Simulation summary

crystal & case & theory & remark & result \\
\hline
O vacancy near the interface of orthorhombic Hf$_{0.5}$Zr$_{0.5}$O$_2$(100) on amorphous SiO$_2$ & 5.0 Å into the amorphous SiO2 from interface 1, total charge 0, reaction: Si-Si + H2O → Si-OH + H-Si & HSE06 hybrid DFT & one path at one site in one model; may include a change elsewhere in the stack; the start differs between HSE06 and r2SCAN; not checked against measurements & energy of the initial state relative to the neutral site alone and H2O in the gas -0.23 eV \\
a regular Si-O bond near the interface of SiO2 on the polar faces of 4H-SiC & 0.1 Å into the amorphous SiO2 from interface 1, the Si face, (0001), of 4H-SiC against SiO2, total charge 0, reaction: Si-O + H2O → Si-OH + H-O & r2SCAN+rVV10 & one path at one site in one model; the bonds that change differ from those named; not checked against measurements & energy of the initial state relative to the neutral site alone and H2O in the gas -3.17 eV; energy of the final state relative to the neutral site alone and H2O in the gas 1.84 eV \\
unbroken, regular Si-O bond in the vicinity of the a-SiO$_2$-on-a-InGaZnO$_4$ interface (model no. 2) & 2.1 Å into the amorphous SiO2 from interface 1, total charge 0, reaction: Si-O + H2O → Si-OH + H-O & r2SCAN meta-GGA & one path at one site in one model; may include a change elsewhere in the stack; not checked against measurements & energy of the initial state relative to the neutral site alone and H2O in the gas -0.20 eV; energy of the transition state relative to the neutral site alone and H2O in the gas 1.48 eV; energy of the final state relative to the neutral site alone and H2O in the gas 0.35 eV \\
O vacancy near the interface of a HfO$_2$ and SiO$_2$ bilayer on Si(001), HfO$_2$ outermost & 0.3 Å into the Si from interface 1, the upper (001) face of Si against SiO2, total charge 0, reaction: Si-Si + H2O → Si-OH + H-Si & HSE06 hybrid DFT & one path at one site in one model; not checked against measurements & energy of the initial state relative to the neutral site alone and H2O in the gas -1.45 eV; energy of the transition state relative to the neutral site alone and H2O in the gas 1.87 eV; energy of the final state relative to the neutral site alone and H2O in the gas 0.23 eV \\
a regular Zn-O bond near the interface of amorphous HfO2 on amorphous InGaZn4O7 & 1.9 Å into the amorphous InGaZn4O7 from interface 2, total charge 0, reaction: Zn-O + H2O → Zn-OH + H-O & RPBE & one path at one site in one model; not checked against measurements & energy of the initial state relative to the neutral site alone and H2O in the gas 0.43 eV; energy of the transition state relative to the neutral site alone and H2O in the gas 1.31 eV; energy of the final state relative to the neutral site alone and H2O in the gas 0.99 eV \\
an O vacancy near the interface of SiO2 on Si(001) (model 2) & 1.4 Å into the amorphous SiO2 from interface 1, total charge 0, reaction: Si-Si + H2O → Si-OH + H-Si & r2SCAN meta-GGA & one path at one site in one model; the reactants have a lower arrangement; not checked against measurements & energy of the initial state relative to the neutral site alone and H2O in the gas -0.14 eV \\
regular zinc-oxygen bond near the interface of amorphous Al$_2$O$_3$ on amorphous InGa$_3$Zn$_2$O$_8$ & 0.5 Å into the amorphous InGa3Zn2O8 from interface 2, total charge 0, reaction: among the atoms of Zn-O + H2O, a step that breaks O-Al, Al-O and O-H and forms In-O, O-Al and O-H & r2SCAN+rVV10 & one path at one site in one model; not checked against measurements & energy of the initial state relative to the neutral site alone and H2O in the gas -0.25 eV; energy of the final state relative to the neutral site alone and H2O in the gas -0.03 eV \\
a regular Ga-O bond near the interface of amorphous HfO2 on amorphous InGa3Zn2O8 & 2.2 Å into the amorphous InGa3Zn2O8 from interface 1, total charge 0, reaction: Ga-O + H2O → Ga-OH + H-O & HISS & one path at one site in one model; an end point may not be fully relaxed; may include a change elsewhere in the stack; not checked against measurements & energy of the initial state relative to the neutral site alone and H2O in the gas -0.16 eV; energy of the transition state relative to the neutral site alone and H2O in the gas 0.38 eV; energy of the final state relative to the neutral site alone and H2O in the gas -0.05 eV \\
regular Si-Si bond near the SiO$_2$/strained-Si$_{0.5}$Ge$_{0.5}$(001) interface (lattice-matched in plane to Si) & 1.6 Å into the Si0.5Ge0.5 from interface 1, total charge 0, reaction: among the atoms of Si-Si + H2O, a step that breaks Si-Si and O-H and forms Si-O, Si-H and Si-O & r2SCAN+rVV10 & one path at one site in one model; not checked against measurements & energy of the initial state relative to the neutral site alone and H2O in the gas -0.49 eV; energy of the final state relative to the neutral site alone and H2O in the gas -0.22 eV \\
a regular Ga-O bond near the interface of amorphous Al2O3 on amorphous In3GaZn2O8 & 0.4 Å into the amorphous Al2O3 from interface 1, total charge 0, reaction: Ga-O + H2O → Ga-OH + H-O & r2SCAN+rVV10 & one path at one site in one model; may include a change elsewhere in the stack; not checked against measurements & energy of the initial state relative to the neutral site alone and H2O in the gas -0.51 eV; energy of the transition state relative to the neutral site alone and H2O in the gas 0.43 eV \\
regular zinc-oxygen bond near the interface of amorphous HfO$_2$ on amorphous InGaZnO$_4$ & 0.4 Å into the amorphous HfO2 from interface 1, total charge 0, reaction: Zn-O + H2O → Zn-OH + H-O & RPBE & one path at one site in one model; not checked against measurements & energy of the initial state relative to the neutral site alone and H2O in the gas 0.69 eV; energy of the transition state relative to the neutral site alone and H2O in the gas 1.84 eV; energy of the final state relative to the neutral site alone and H2O in the gas 0.65 eV \\
regular Al-O bond near the interface of Al2O3 on GaN(0001) & 1.6 Å into the amorphous Al2O3 from interface 1, the Ga face, (0001), of GaN against Al2O3, total charge 0, reaction: Al-O + H2O → Al-OH + H-O & HISS & one path at one site in one model; the bonds that change differ from those named; not checked against measurements & energy of the initial state relative to the neutral site alone and H2O in the gas 0.25 eV; energy of the final state relative to the neutral site alone and H2O in the gas 0.74 eV \\